DFT results

a (100)-oriented BaMg$_{2}$Si$_{2}$ surface [I4/mmm] (6.9 Å film) was studied in r²SCAN, where its work function equals 3.5 eV.
a (100)-oriented Cd$_{4}$HgTe$_{5}$ surface [I$\bar{4}$m2] (9.2 Å film) was studied in Stillinger-Weber (force field), where its surface energy equals 0.6 J/m2.